DFT results

MgCdSe2 in Pna21 was studied in HSE06, where its calculated least direct gap equals 2.64 eV.
Within r²SCAN+U, orthorhombic Li3MnAl2NbO7 in Pca21, #29 is found to have a calculated least direct gap of 1.45 eV.
triclinic KZn2Po2 in P-1, #2 was studied in r2SCAN, where its calculated least direct gap equals 0.49 eV.
NiNbF8 in C2/m was studied in r²SCAN+U+rVV10, where its calculated least direct gap equals 1.35 eV.
Within HSE06, rhombohedral Y6RhO12 in R-3, #148 is found to have a calculated least direct gap of 1.44 eV.
orthorhombic N3S4Cl in Cmcm, #63 was studied in HSE06, where its calculated least direct gap equals 2.50 eV.
Ag2ZnSnS3 in C2 was studied in r²SCAN+rVV10, where its calculated least direct gap equals 1.24 eV.
KCr2OF5 in P4/mmm was studied in r²SCAN+U, where its calculated least direct gap equals 2.15 eV.
Within HSE06+D3, monoclinic MnWO4(SeO3) in P21/c, #14 is found to have a calculated least direct gap of 2.82 eV and a density of 6.07 g/cm³.
Within HSE06, BaC2O4·H2O in C2/m is found to have a calculated least direct gap of 5.03 eV.
Ag2FeSbC2O4F12 in Cm was studied in HSE06, where its calculated least direct gap equals 2.70 eV.
triclinic GaV2O5 in P-1, #2 was studied in r²SCAN+U, where its calculated least direct gap equals 0.12 eV.
Within HSE06, tetragonal Ba2Ca2Sb2O in I4/mmm, #139 is found to have a calculated least direct gap of 0.99 eV.
AgCdTeI in P3m1 was studied in r²SCAN+rVV10, where its calculated least direct gap equals 1.44 eV.
TaNb2N5 in C2/m was studied in r²SCANh, where its calculated least direct gap equals 2.35 eV, its calculated band gap with spin-orbit coupling equals 2.22 eV, its density equals 7.03 g/cm³ and its energy above competing phases equals 83 meV/atom.
tetragonal CrGe2O6 in I41md, #109 was studied in r²SCAN+U, where its calculated least direct gap equals 0.07 eV.
monoclinic NaCa6Ni3O12 in C2, #5 was studied in r²SCAN+U, where its calculated least direct gap equals 1.00 eV.
orthorhombic Cs2MgGe4 in Cmcm, #63 was studied in HSE06, where its calculated least direct gap equals 1.76 eV and its calculated band gap with spin-orbit coupling equals 1.70 eV.
Within HSE06, Sr3Fe2O5F2 in I4/mmm is found to have a calculated least direct gap of 3.70 eV, a density of 5.06 g/cm³ and an energy above competing phases of 28 meV/atom.
Within HSE06, PbFe4O7 in C2/c is found to have a calculated least direct gap of 3.89 eV, a density of 5.02 g/cm³ and an energy above competing phases of 22 meV/atom. When PbFe4O7 (plumboferrite, P312) is measured, the density is 6.07 g/cm³.
monoclinic Ge3As2Se3 in Cm, #8 was studied in r²SCAN+rVV10, where its calculated least direct gap equals 0.66 eV.
Within r²SCAN+U, Gd2Ni2O5 in R32 is found to have a calculated least direct gap of 1.38 eV.
orthorhombic BaGeSi in Pnma, #62 was studied in HSE06, where its calculated least direct gap equals 1.32 eV and its calculated band gap with spin-orbit coupling equals 1.18 eV.
orthorhombic Lu2O3 (lutetia) in Pnma, #62 was studied in r2SCAN, where its calculated least direct gap equals 3.94 eV. Measurements on Lu2O3 (cubic, Ia-3) find a band gap of 5.8 eV.
Within HSE06+D3, triclinic ScHf(CN2)2N in P-1, #2 is found to have a calculated least direct gap of 3.72 eV and a density of 4.54 g/cm³.
rhombohedral NaCuO2 (sodium cuprate(III)) in R-3m, #166 was studied in r²SCAN+U, where its calculated least direct gap equals 1.36 eV.
triclinic ZnNbF6 in P-1, #2 was studied in r2SCAN, where its calculated least direct gap equals 2.96 eV.
trigonal Ba2La4Al3Ti2WO18 in P-3, #147 was studied in HSE06, where its calculated least direct gap equals 1.33 eV, its density equals 6.95 g/cm³ and its energy above competing phases equals 71 meV/atom.
Within HSE06, rhombohedral Na6Cd2O2(O2)3 in R3m, #160 is found to have a calculated least direct gap of 1.34 eV and a calculated band gap with spin-orbit coupling of 1.32 eV.
tetragonal CaCuF4 in I4/mcm, #140 was studied in r²SCAN+U, where its calculated least direct gap equals 3.83 eV.
Within r²SCAN+rVV10, monoclinic CoGeNS2 in P21/c, #14 is found to have a calculated least direct gap of 0.50 eV.
Within HSE06, triclinic Zn2V2O7 (zinc pyrovanadate) in P-1, #2 is found to have a calculated least direct gap of 4.17 eV.